First-principles data

A surface O atom (bonded to Si, and to Al of the adsorbate; 0.9 Å below the adsorbate-free surface's top heavy atom) beside reacted AlEt3 (split into C4H10Al (on O) and C2H5 (on Si)) on dried a-SiO2 with strained, exposed Si atoms and 1.4 free OH groups per nm² (0.69 nm⁻² coverage) was studied in r2SCAN ΔSCF on r2SCAN+rVV10 geometries (remark: its lab check passed, but had no case like this; one small patch, and a learned potential made the glass; the surface is metastable, as it has a lower form; other products may be lower), where its O 1s XPS peak position on a binding-energy scale zeroed at the adsorbate-free surface's vacuum level and calibrated with one measured line equals 536.90 eV, its ΔBE(O 1s) vs. the substrate peak equals -1.27 eV, its initial-state O 1s chemical shift referenced to the substrate signal equals -1.01 eV and its O 1s XPS shift due to final-state effects, measured from the substrate's own peak equals -0.26 eV.